Computed values

CaTaNbFe3 in I4/mmm, on the lattice of CaTaNbRu3 | DFT-r2SCAN | DOS near EF (about ±0.4 eV): 1.032 states/eV per atom | spin polarization P close to the Fermi level: -29.69 % | maximum spin magnetic moment on a single atom: 2.246 μ_B
Tc3Si2Te6 in P-31c, trigonal | DFT-r2SCAN (remark: doubtful: a missing or small moment may come from starting with too little spin, or none) | DOS near EF (about ±0.4 eV): 0.574 states/eV per atom
BaW2O4 in I41/amd, tetragonal | SCAN+rVV10 | DOS near EF (about ±0.4 eV): 0.711 states/eV per atom
Sn5Ge10Pb in P3m1, trigonal | SCAN | DOS near EF (about ±0.4 eV): 0.122 states/eV per atom
HfCr6P4 in P-6m2 | DFT-PBEsol | DOS near EF (about ±0.4 eV): 1.049 states/eV per atom | Voigt–Reuss–Hill shear modulus: 100.7 GPa | isotropic Young's modulus in the Voigt–Reuss–Hill (VRH) scheme: 264.8 GPa | elastic constant C11: 368.4 GPa | elastic constant C12: 199.8 GPa | elastic constant C13: 178.6 GPa
Fe13Ge3 in Pm-3m, +1.5% biaxial strain in the (001) plane, other dimensions held | DFT-HSE06 | DOS near EF (about ±0.4 eV): 0.328 states/eV per atom | spin polarization P close to the Fermi level: -28.03 % | maximum spin magnetic moment on a single atom: 3.061 μ_B
Y2Zn17 in R-3m, rhombohedral, +2.4% (0001) biaxial strain | DFT (LDA) | DOS near EF (about ±0.4 eV): 0.263 states/eV per atom | E_strained − E_unstrained: 13.50 meV atom⁻¹ | avg. in-plane stress (+ = tension): 6.172 GPa
CoPt2Ni8 in C2/m, monoclinic | vdW-DF-cx | DOS near EF (about ±0.4 eV): 1.411 states/eV per atom | spin polarization P close to the Fermi level: -55.18 % | maximum spin magnetic moment on a single atom: 1.787 μ_B